Simulation summary

Fe4Co4Si3Ge (space group Pm) was studied in PBEsol+DMFT, where its maximum PM-phase persistent d-shell moment equals 1.773 Bohr magnetons, its max. instantaneous d moment equals 2.282 Bohr magnetons and its ratio of the quasiparticle effective mass to the band mass equals 2.917.
Within PBEsol+DMFT, the (100) surface of MnPd2Ga (space group I4/mmm) (7.9 Å film) is found to have a maximum PM-phase persistent d-shell moment of 4.113 Bohr magnetons and a max. instantaneous d moment of 4.170 Bohr magnetons.
Within PBEsol+DMFT, a neutral Se-on-Co antisite (Se_{Co}) in Na2CoSe2 (sodium cobalt selenide) (space group Ibam, no. 72) (30-atom supercell) (remark: not the ground state) is found to have a maximum PM-phase persistent d-shell moment of 1.758 Bohr magnetons and a max. instantaneous d moment of 2.035 Bohr magnetons.
Within PBEsol+DMFT, Ti2PbN (space group R-3m) is found to have a maximum PM-phase persistent d-shell moment of 0.155 Bohr magnetons, a max. instantaneous d moment of 1.573 Bohr magnetons and a ratio of the quasiparticle effective mass to the band mass of 1.206.